Computed values

## O vacancy close to the SiO2/Si0.25Ge0.75(001) interface, with unstrained Si0.25Ge0.75, 0.1 Å into the Si0.25Ge0.75 from interface 1, total charge 0, reaction: Si-Si + H2 → Si-H + H-Si
HISS + transition-state theory with a kT/h prefactor results
remark: one path at one site in one model; may include a change elsewhere in the stack; the reactants have a lower arrangement; not checked against measurements
log10 k_f (k_f in s⁻¹, ZPE-corrected) at 125 °C: -16.4
log10 k_f (k_f in s⁻¹, ZPE-corrected) at 400 °C: -4.2

## Si DB with Si_2O backbonding near the HfSiO4/Si(001) interface, 0.6 Å into the Si from interface 2, the lower (001) face of Si against HfSiO4, total charge 0, reaction: Si-H + H′2 → Si-H′ + HH′
HISS + transition-state theory with a kT/h prefactor results
remark: one path at one site in one model; the same calculation in HSE06 missed its lab check
log10 k_f (k_f in s⁻¹, ZPE-corrected) at 125 °C: -14.4
log10 k_f (k_f in s⁻¹, ZPE-corrected) at 400 °C: -3.0
log10 of the ZPE-corrected reverse rate constant in s⁻¹ at 125 °C: -14.8
log10 of the ZPE-corrected reverse rate constant in s⁻¹ at 400 °C: -3.3

## Si DB with Si_2O backbonding near the SiO2/Si(001) interface, 1.2 Å into the Si from interface 1, total charge 0, reaction: Si-Cl + H2O → Si-OH + HCl
r2SCAN + transition-state theory with a kT/h prefactor results
remark: one path at one site in one model; an end point may not be fully relaxed; not checked against measurements
log10 k_f (k_f in s⁻¹, ZPE-corrected) at 125 °C: -1.1
log10 k_f (k_f in s⁻¹, ZPE-corrected) at 400 °C: 4.9

## intact Si–N bond close to the Si3N4/polar-face Al0.25Ga0.75N interface, 1.1 Å into the amorphous Si3N4 from interface 2, the N face, (000-1), of Al0.25Ga0.75N against Si3N4, total charge 0, reaction: Si-N + H2O → Si-OH + H-N
HSE06 + transition-state theory with a kT/h prefactor results
remark: one path at one site in one model; the bonds that change differ from those named; an end point may not be fully relaxed; may include a change elsewhere in the stack; more than one step, with one saddle converged; not checked against measurements
log10 k_f (k_f in s⁻¹, ZPE-corrected) at 125 °C: -10.3
log10 k_f (k_f in s⁻¹, ZPE-corrected) at 400 °C: -0.6

## Si• with Ge, O and Si back bonds near the interface of HfO2/SiO2 on Si0.75Ge0.25(001) coherently strained to Si, 0.6 Å into the Si0.75Ge0.25 from interface 1, the upper (001) face of Si0.75Ge0.25 against SiO2, total charge -1, reaction: Si-H + H in a bond of the channel → bare Si + H2
HISS + transition-state theory with a kT/h prefactor results
remark: one path at one site in one model; the bonds that change differ from those named; only one step of a longer route, starting from an intermediate; the same calculation in HSE06 missed its lab check
log10 k_f (k_f in s⁻¹, ZPE-corrected) at 125 °C: -4.0
log10 k_f (k_f in s⁻¹, ZPE-corrected) at 400 °C: 3.1
log10 of the ZPE-corrected reverse rate constant in s⁻¹ at 125 °C: 2.2
log10 of the ZPE-corrected reverse rate constant in s⁻¹ at 400 °C: 6.8

## a Ga dangling bond (backed by three N) near the interface of SiO2 on the polar faces of Al0.25Ga0.75N, 0.6 Å into the Al0.25Ga0.75N from interface 1, the metal face, (0001), of Al0.25Ga0.75N against SiO2, total charge 0, reaction: Ga-H + H′2 → Ga-H′ + HH′
r2SCAN + transition-state theory with a kT/h prefactor results
remark: one path at one site in one model; more than one step, with one saddle converged; not checked against measurements
log10 k_f (k_f in s⁻¹, ZPE-corrected) at 125 °C: 6.5
log10 k_f (k_f in s⁻¹, ZPE-corrected) at 400 °C: 9.4
log10 of the ZPE-corrected reverse rate constant in s⁻¹ at 125 °C: 6.5
log10 of the ZPE-corrected reverse rate constant in s⁻¹ at 400 °C: 9.4

## O vacancy near the Al2O3/Ga-terminated GaSb(001) interface, 0.2 Å into the amorphous Al2O3 from interface 1, the upper cation-terminated (001) face of GaSb against Al2O3, total charge +1, reaction: H in the O vacancy → the vacancy + H on a nearby anion
r2SCAN + transition-state theory with a kT/h prefactor results
remark: one path at one site in one model; not checked against measurements
log10 k_f (k_f in s⁻¹, ZPE-corrected) at 125 °C: -10.0
log10 k_f (k_f in s⁻¹, ZPE-corrected) at 400 °C: -0.4

## threefold-coordinated Ga atom with one dangling bond and three N neighbours, near the interface between SiO2 and the polar faces of GaN, 0.7 Å into the GaN from interface 1, the Ga face, (0001), of GaN against SiO2, total charge 0, reaction: among the atoms of Ga-H + NH3, a step that breaks Ga-H and N-H and forms Ga-N and H-H
HSE06 + transition-state theory with a kT/h prefactor results
remark: one path at one site in one model; a more direct path may be much lower; not checked against measurements
log10 k_f (k_f in s⁻¹, ZPE-corrected) at 125 °C: -6.2
log10 k_f (k_f in s⁻¹, ZPE-corrected) at 400 °C: 1.9
log10 of the ZPE-corrected reverse rate constant in s⁻¹ at 125 °C: 8.3
log10 of the ZPE-corrected reverse rate constant in s⁻¹ at 400 °C: 10.4

## near-interface Si dangling bond with three O back-bonds at SiO2/Si-strained Si0.75Ge0.25(110), 4.3 Å into the amorphous SiO2 from interface 2, total charge 0, reaction: Si• + HCl → Si-Cl + H
HISS + transition-state theory with a kT/h prefactor results
remark: one path at one site in one model; an end point may not be fully relaxed; a higher saddle may be missing; not checked against measurements
log10 k_f (k_f in s⁻¹, ZPE-corrected) at 125 °C: 1.1
log10 k_f (k_f in s⁻¹, ZPE-corrected) at 400 °C: 6.1
log10 of the ZPE-corrected reverse rate constant in s⁻¹ at 125 °C: -13.0
log10 of the ZPE-corrected reverse rate constant in s⁻¹ at 400 °C: -2.2

## an O vacancy near the interface of amorphous HfO2 on amorphous SiO2 (model 2), 2.6 Å into the amorphous HfO2 from interface 1, total charge 0, reaction: the O vacancy + H2 → 2 H on its cations
HSE06 + transition-state theory with a kT/h prefactor results
remark: one path at one site in one model; not checked against measurements
log10 k_f (k_f in s⁻¹, ZPE-corrected) at 125 °C: 5.8
log10 k_f (k_f in s⁻¹, ZPE-corrected) at 400 °C: 9.0

## oxygen vacancy (V_O) in the vicinity of the β-Ga2O3(-201)/amorphous SiO2 interface, 1.7 Å into the β-Ga2O3 from interface 1, total charge +2, reaction: H in the O vacancy + H on a nearby anion → the vacancy + H2
HSE06 + transition-state theory with a kT/h prefactor results
remark: one path at one site in one model; the reactants have a lower arrangement; not checked against measurements
log10 k_f (k_f in s⁻¹, ZPE-corrected) at 125 °C: 0.4
log10 k_f (k_f in s⁻¹, ZPE-corrected) at 400 °C: 5.8

## near-interface O vacancy in polar-face SiO2/4H-SiC interface model 3, 0.7 Å into the amorphous SiO2 from interface 1, the Si face, (0001), of 4H-SiC against SiO2, total charge 0, reaction: among the atoms of Si-Si + H2, a step that breaks H-H and forms Si-H and Si-H
HISS + transition-state theory with a kT/h prefactor results
remark: one path at one site in one model; a more direct path may be much lower; not checked against measurements
log10 k_f (k_f in s⁻¹, ZPE-corrected) at 125 °C: -3.8
log10 k_f (k_f in s⁻¹, ZPE-corrected) at 400 °C: 3.3
log10 of the ZPE-corrected reverse rate constant in s⁻¹ at 125 °C: -31.6
log10 of the ZPE-corrected reverse rate constant in s⁻¹ at 400 °C: -13.2